[r²SCAN] Mg2NbNi3As3 in Imm2, #44: energy of formation = -0.56 eV/atom
[r²SCAN] Mn7Cl12 in P1, #1: energy of formation = -1.38 eV/atom
[r²SCAN] Nb2Mn3Si in P6_3/mmc, #194: energy of formation = -0.31 eV/atom
[PBE] CrB-type NbB in Cmcm, #63, no spin: energy of formation = -0.80 eV/atom
[r²SCAN] WNiSi in Cmcm, #63: energy of formation = -0.42 eV/atom
[r²SCAN+rVV10] Cs4AsI in I4_1/amd, #141: energy of formation = -0.88 eV/atom
[r²SCAN+rVV10] LiDyTe2 in P2/m: energy of formation = -1.50 eV/atom
[r²SCAN] Mn2SiO4 in Pc, #7: energy of formation = -2.38 eV/atom; vs measured: Mn2SiO4 (Pnma): formation enthalpy = -1730.5 kJ/mol (298 K)
[rev-vdW-DF2] TiCl3 in Pm-3m, #221: energy of formation = -1.61 eV/atom; vs measured: TiCl3 (phase not stated): formation enthalpy = -721.7 kJ/mol (298.15 K)
[r²SCAN] HgMnSnSe4 in P222, #16: energy of formation = -0.50 eV/atom
[r²SCAN] FeO2 in P-1, #2: energy of formation = -1.22 eV/atom
[r²SCAN] MnGa2N3 in Cmc21: energy of formation = -0.47 eV/atom
[r²SCAN] AgCuF3 in I4/mcm, #140: energy of formation = -1.55 eV/atom
[PBE] LaHfTa2N5 in Cmcm: energy of formation = -1.34 eV/atom
[HSE06+D3] Ba2IrO4 in I4/mmm, #139: energy of formation = -2.04 eV/atom
[r²SCAN+rVV10] Tl2GeTeO6 in R3: energy of formation = -1.34 eV/atom
[r²SCAN] Mg4Hg2CdF12 in P-31m, #162: energy of formation = -3.06 eV/atom
[optB86b-vdW] LuBiPoSe2 in R3m, #160: energy of formation = -1.00 eV/atom
[r²SCAN+U] NaMn2Cl6 in C2/m, #12: energy of formation = -1.56 eV/atom
[r²SCAN+U] Li2FeO3 in R3, #146: energy of formation = -1.79 eV/atom
[PBE] NaScIn2F6 in Fm-3m: energy of formation = -2.79 eV/atom
[r²SCAN] Na2FeIO6 in P-31c: energy of formation = -1.23 eV/atom
[r²SCAN] GaMo4Se8 in F-43m: energy of formation = -0.70 eV/atom
[r²SCAN+rVV10] Na2LiAs in F-43m: energy of formation = -0.58 eV/atom
[PBE+U] NiTeO4 in I4_1md, #109: energy of formation = -1.24 eV/atom
[PBE] Li4Ru7As6 in Im-3m, #229: energy of formation = -0.26 eV/atom
[r²SCAN] LiTlO2 in R-3m, #166: energy of formation = -1.23 eV/atom
[r²SCAN] Ca5Pd6Ge6 in Im-3m, #229: energy of formation = -0.82 eV/atom
[r²SCAN+rVV10] Sb2O3 in Cmc2_1, #36, no spin: energy of formation = -1.43 eV/atom; vs measured: Sb2O3 (phase not stated): formation enthalpy = -690.2 kJ/mol (298 K)
[r²SCAN+rVV10] Cs2Se in Fm-3m, #225: energy of formation = -1.30 eV/atom
[r²SCAN] Hf4Nb2BeP in C2, #5: energy of formation = -0.41 eV/atom
[r²SCAN] BaFe2O4 in Fmmm, #69: energy of formation = -2.03 eV/atom